the sixth transition state in the aqueous cleavage of the Ge-O bond of Ge(OH)3-OGe(OH)3 (a cluster model of GeO2) by oxalic acid (3 further explicit waters, etchant at 1 mol/L, associative path; at this point: Ge-O breaks) was studied in ωB97M-V/SMD//B3LYP-D4 (remark: the vibrations don't confirm a saddle), where its WBI of the Ge–O bond to the leaving group equals 0.04, its IAO net charge q(Ge) of the central atom equals 1.74 e and its partial charge on the leaving oxygen from intrinsic atomic orbital analysis equals -0.87 e.
Within ωB97M-V/SMD//B3LYP-D4, the second transition state in the aqueous cleavage of the Ge-O bond of Ge(OGeH3)(OH)2-OGeH3 (a cluster model of GeO2) by HF with H3O⁺ (3 further explicit waters, etchant at 1 mol/L, its parts already together, associative path; at this point: Ge-O breaks) is found to have a WBI of the Ge–O bond to the leaving group of 0.05, an IAO net charge q(Ge) of the central atom of 1.83 e and a partial charge on the leaving oxygen from intrinsic atomic orbital analysis of -0.81 e.
the second intermediate in the aqueous cleavage of the Ge-O bond of Ge(GeH3)(OH)2-OGeH3 (a cluster model of germanium's native oxide) by HF (3 further explicit waters, etchant at 1 mol/L, associative path; at this point: adduct) was studied in ωB97M-V/SMD//B3LYP-D4, where its WBI of the Ge–O bond to the leaving group equals 0.68, its IAO net charge q(Ge) of the central atom equals 1.36 e, its partial charge on the leaving oxygen from intrinsic atomic orbital analysis equals -0.89 e and its Wiberg bond order of the new Ge–F bond equals 0.38.
the intermediate in the aqueous cleavage of the Ge-O bond of Ge(GeH3)(OH)2-OGeH3 (a cluster model of germanium's native oxide) by F⁻ (3 further explicit waters, etchant at 1 mol/L, associative path; at this point: adduct) was studied in ωB97M-V/SMD//B3LYP-D4, where its WBI of the Ge–O bond to the leaving group equals 0.55, its IAO net charge q(Ge) of the central atom equals 1.36 e, its partial charge on the leaving oxygen from intrinsic atomic orbital analysis equals -0.92 e and its Wiberg bond order of the new Ge–F bond equals 0.39.
the reaction intermediate for cleavage of the Ge–O bond in GeH(SiH3)2-OH (SiGe cluster model) by HCl in aqueous solution (3 further explicit waters, etchant at 1 mol/L, its parts already together, associative path; at this point: adduct) was studied in ωB97M-V/SMD//B3LYP-D4, where its WBI of the Ge–O bond to the leaving group equals 0.17, its IAO net charge q(Ge) of the central atom equals 0.30 e, its partial charge on the leaving oxygen from intrinsic atomic orbital analysis equals -0.76 e and its Wiberg bond order of the new Ge–Cl bond equals 0.60.
Within ωB97M-V/SMD//B3LYP-D4, the second transition state in the aqueous cleavage of the Ge-O bond of Ge(OH)F2-OSiH3 (a cluster model of SiGe's oxide) by acid hydrolysis with H3O⁺ (3 further explicit waters, etchant at 1 mol/L, associative path; at this point: 2 H transfers) is found to have a WBI of the Ge–O bond to the leaving group of 0.76, an IAO net charge q(Ge) of the central atom of 1.84 e and a partial charge on the leaving oxygen from intrinsic atomic orbital analysis of -0.97 e.
the second intermediate in the aqueous cleavage of the Ge-O bond of Ge(OH)3-OSiH3 (a cluster model of SiGe's oxide) by acid hydrolysis with H3O⁺ (1 further explicit water, etchant at 1 mol/L, associative path; at this point: adduct) was studied in ωB97M-V/SMD//B3LYP-D4, where its WBI of the Ge–O bond to the leaving group equals 0.45, its IAO net charge q(Ge) of the central atom equals 1.76 e and its partial charge on the leaving oxygen from intrinsic atomic orbital analysis equals -0.82 e.
the third transition state in the aqueous cleavage of the Ge-O bond of Ge(OH)F2-OSiH3 (a cluster model of SiGe's oxide) by HCl (3 further explicit waters, etchant at 1 mol/L, its parts already together, associative path; at this point: 2 H transfers) was studied in ωB97M-V/SMD//B3LYP-D4, where its WBI of the Ge–O bond to the leaving group equals 0.46, its IAO net charge q(Ge) of the central atom equals 1.64 e and its partial charge on the leaving oxygen from intrinsic atomic orbital analysis equals -0.88 e.